Simulation summary

With MACE-MPA-0 (machine-learned potential), we obtain for hexagonal CoAl6Ge2 [P-62m] (P-62m order with 42% unlike pairs) a maximum zone-centre vibrational frequency of the computational cell of 357.6 1/cm. With SevenNet-l3i5 (machine-learned potential), we obtain for CaPdAgSn2 [C2] a maximum zone-centre vibrational frequency of the computational cell of 174.4 1/cm and a total-energy difference E − E(ordered I-4m2) of -32.49 meV/atom. With MACE-MPA-0 (machine-learned potential), we obtain for rhombohedral Nb2IrCo [R-3m] a maximum zone-centre vibrational frequency of the computational cell of 168.6 1/cm. With r2SCAN, we obtain for NpSn3 [Pm-3m] (remark: doubtful) a maximum zone-centre vibrational frequency of the computational cell of 135.6 1/cm. With MACE-MPA-0 (machine-learned potential), we obtain for Co3Au3Ag2 [Pm] a maximum zone-centre vibrational frequency of the computational cell of 181.8 1/cm. With PET-OMat-S (machine-learned potential), we obtain for Na2AgAuTe2 [Ama2] a maximum zone-centre vibrational frequency of the computational cell of 153.8 1/cm and a total-energy difference E − E(ordered P-6m2) of 3.350 meV/atom. With PBEsol, we obtain for NaAu3ZrTe4 [Imm2] a maximum zone-centre vibrational frequency of the computational cell of 250.6 1/cm and a total-energy difference E − E(ordered P-43m) of 58.95 meV/atom. Calculations on orthorhombic MgSn2HgSe4 [Imma] (Imma order with 62% unlike pairs) with PET-OMat-S (machine-learned potential) yield a maximum zone-centre vibrational frequency of the computational cell of 181.0 1/cm and a total-energy difference E − E(ordered P2/m) of 17.66 meV/atom. Calculations on ReNiSn [P-42m] with PET-OMat-S (machine-learned potential) yield a maximum zone-centre vibrational frequency of the computational cell of 259.2 1/cm and a total-energy difference E − E(ordered F-43m) of -44.45 meV/atom. With rVV10, we obtain for C2MgN2Se2 [P21/c] a maximum zone-centre vibrational frequency of the computational cell of 2092 1/cm. Calculations on orthorhombic SnHg3S4 [Amm2] with SevenNet-0 (machine-learned potential) yield a maximum zone-centre vibrational frequency of the computational cell of 246.9 1/cm and a total-energy difference E − E(ordered I-42m) of 1.730 meV/atom. Calculations on trigonal SnSiO4 [P312] (P312 order with 88% unlike pairs) with MACE-MPA-0+D3(BJ) (machine-learned potential) yield a maximum zone-centre vibrational frequency of the computational cell of 1146 1/cm and a total-energy difference E − E(ordered P63) of -3.290 meV/atom. With SevenNet-l3i5 (machine-learned potential), we obtain for orthorhombic Cs2CdSnTeSe3 [Cmm2] a maximum zone-centre vibrational frequency of the computational cell of 211.2 1/cm and a total-energy difference E − E(ordered Cm) of 0.891 meV/atom. Calculations on monoclinic Cd2SnZn2Te5 [Cm] (Cm order with 53% unlike pairs) with PET-MAD-S 1.6 (machine-learned potential) yield a maximum zone-centre vibrational frequency of the computational cell of 180.6 1/cm and a total-energy difference E − E(ordered Imm2) of -1.637 meV/atom. With PBEsol, we obtain for orthorhombic NaCuIn2Se4 [Aem2] a maximum zone-centre vibrational frequency of the computational cell of 226.0 1/cm and a total-energy difference E − E(ordered I-42m) of 26.19 meV/atom. Calculations on trigonal TiW2CrN4 [P3m1] (P3m1 order with 14% unlike pairs) with PET-OMat-S (machine-learned potential) yield a maximum zone-centre vibrational frequency of the computational cell of 609.6 1/cm and a relative energy vs. the P3m1 ordering with 9% heteroatomic pairs of -27.64 meV/atom. Calculations on Y4Pt4GaSn [P4/mbm] with PET-OMAD-S (machine-learned potential) yield a maximum zone-centre vibrational frequency of the computational cell of 199.9 1/cm and a total-energy difference E − E(ordered P4/m) of 1.681 meV/atom. Calculations on rhombohedral manganese(II) oxide [R-3m] (-2.4% biaxial strain in the (0001) plane) with rigid-ion Morse (force field) yield a maximum zone-centre vibrational frequency of the computational cell of 629.9 1/cm. Calculations on orthorhombic HfZrTaO6 [Cmcm] with SevenNet-0 (machine-learned potential) yield a maximum zone-centre vibrational frequency of the computational cell of 587.7 1/cm and a total-energy difference E − E(ordered I4mm) of 0.988 meV/atom. Calculations on Pt2NiAl3 [I-42d] with SevenNet-l3i5 (machine-learned potential) yield a maximum zone-centre vibrational frequency of the computational cell of 306.8 1/cm and a total-energy difference E − E(ordered P-4m2) of -20.18 meV/atom. Calculations on SbTl3 [Pm-3m] with MACE-MPA-0 (machine-learned potential) yield a maximum zone-centre vibrational frequency of the computational cell of 69.98 1/cm. With SevenNet-0 (machine-learned potential), we obtain for hexagonal ZnAl2B6 [P63/mmc] a maximum zone-centre vibrational frequency of the computational cell of 914.2 1/cm and a relative energy vs. the P6/mmm ordering with 50% heteroatomic pairs of 26.00 meV/atom. Calculations on Ti2TaSn [P42/mmc] with PET-OMat-S (machine-learned potential) yield a maximum zone-centre vibrational frequency of the computational cell of 304.8 1/cm. With PET-MAD-S 1.6 (machine-learned potential), we obtain for tetragonal FrRb2TaTe4 [P-42c] (P222 order with 33% unlike pairs) a maximum zone-centre vibrational frequency of the computational cell of 216.3 1/cm and a total-energy difference E − E(ordered I-42m) of 8.737 meV/atom.